DFT results

Calculations on InTi$_{2}$C (space group R3m, rhombohedral) with r2SCAN yield a states at the Fermi level of 0.28 per eV per atom.
With r²SCAN+rVV10, we obtain for C$_{15}$H$_{18}$BrNO$_{4}$S (space group P2$_{1}$, monoclinic) an electrons per atom (filled shells, C 2p) of 2.7, a band centre from the valence band top (filled shells, C 2p) of -5.08 eV, an electrons per atom (filled shells, H 1s) of 0.6, a band centre from the valence band top (filled shells, H 1s) of -5.19 eV, an electrons per atom (filled shells, O 2p) of 4.6 and a band centre from the valence band top (filled shells, O 2p) of -4.27 eV.
With r2SCAN, we obtain for Zr$_{2}$ScB$_{6}$ (space group P6/mmm, hexagonal) a reflectance (450 nm) of 46 %, a reflectance (550 nm) of 47 %, a reflectance (633 nm) of 44 % and a reflectance (650 nm) of 44 %.
Calculations on NaBiSe2 (space group R-3m) with r²SCAN+rVV10 shifted to the HSE06 gap yield a refractive index at 589 nm (across c) of 3.99 and a refractive index at 589 nm (along c) of 3.45.
With r²SCAN shifted to the HSE06 gap, we obtain for VTiMnSe$_{2}$S$_{2}$ (space group Cm, monoclinic) a refractive index at 589 nm (at 17° from b) of 3.38, a refractive index at 589 nm (at 18° from a) of 3.40 and a refractive index at 589 nm (nearly perpendicular to the ab plane) of 3.91.
Calculations on Y$_{2}$LiNaTe$_{4}$ (space group P2/m, monoclinic) with r²SCAN+rVV10 shifted to the HSE06 gap yield a refractive index at long wavelengths of 2.66, an electronic permittivity of 7.09, a refractive index at 589 nm of 3.01, a birefringence at long wavelengths of 0.143, a birefringence at 589 nm of 0.269 and an onset of direct absorption at 1 per μm of 2.81 eV.
Calculations on RhTiSi (space group Pnma, orthorhombic) with r2SCAN yield a mean Bader basin volume (Ti) of 10.1 Å³, a mean Bader basin volume (Rh) of 18.8 Å³ and a mean Bader basin volume (Si) of 14.0 Å³.
Calculations on CaCuPtO4 (space group C2/c) with r2SCAN yield a cohesive energy with spin-orbit coupling of 4.67 eV/atom.
Calculations on B$_{4}$P$_{2}$Br$_{4}$ (space group P2$_{1}$/c, monoclinic) with r²SCAN+rVV10 yield a mean Bader basin volume (B) of 7.5 Å³, a mean Bader basin volume (P) of 26.4 Å³ and a mean Bader basin volume (Br) of 39.5 Å³.
With r2SCAN, we obtain for Cr$_{3}$GaS$_{6}$ (space group P3m1, trigonal) a shear modulus of 41.2 GPa, a Young's modulus of 105 GPa, a Poisson ratio of 0.27, a density of 3.76 g/cm³, a hydrostatic bulk modulus of 75.9 GPa and a universal anisotropy index of 0.23.
With r2SCAN, we obtain for Ca2UHfN4 (space group P2/m) a magnetisation of 0.18 T and a spin polarisation at Fermi level of 44 %.
Calculations on Cu$_{2}$Ge (space group I4/mmm, tetragonal) with r2SCAN yield an interband ε2 (0.5 eV) of 42, an interband ε2 (0.75 eV) of 43, an interband ε2 (1 eV) of 23, an interband ε2 (1.25 eV) of 14, an interband ε2 (1.5 eV) of 12 and an interband ε2 (2 eV) of 14.
With r2SCAN, we obtain for Ag$_{3}$PF$_{6}$Cl$_{2}$ (space group C2/m, monoclinic) a volume of 16.5 Å³/atom.
Calculations on ordered SrIn$_{0.5}$Al$_{3.5}$ (space group P-4m2, tetragonal) with r2SCAN yield an absorption of a small sphere in water (400 to 700 nm) of 8.6 μm²/μm³ and an absorption of a small sphere in water (700 to 1350 nm) of 4.4 μm²/μm³.
Calculations on CdNpO2(TeO3)2 (space group C2/m) with r²SCAN+rVV10 shifted to the HSE06 gap yield an onset of direct absorption at 1 per μm of 4.24 eV, a computed onset above band gap of 0.90 eV, an onset of direct absorption at 10 per μm of 4.87 eV, a direct absorption at 589 nm of 0.00 per μm and an efficiency of an ideal solar cell 0.5 μm thick by direct absorption of 0.0 %.
Calculations on Mg6NiRh2 (space group P42/mnm) with r2SCAN yield a wavelength (dip in reflectance) of 420 nm and a reflectance (dip in reflectance) of 46 %.